When the etch step (*Si)(*SiH)2SiH + CF2(g) → (*SiH)2SiH-CF2-*Si (CF2 inserting into the Si-Si back bond) on Si(110), with one H on each top Si atom (1.25 nm² cell) is calculated with HSE06-D3(BJ)//r²SCAN+rVV10 with a CCSD(T) cluster correction (remark: r2SCAN+rVV10 missed its lab check on barriers), the ΔE‡ relative to the adsorbed reactants is 1.80 eV, the ETS (relative to separated reactants) is 1.67 eV, the reverse activation energy is 2.71 eV and the overall activation barrier ΔE‡ (largest uphill difference between any state and a subsequent one) is 1.80 eV.